* In2PBi (I-42d), (110) surface, 6.7 Å film: r²SCAN+SOC ionization energy 4.56 eV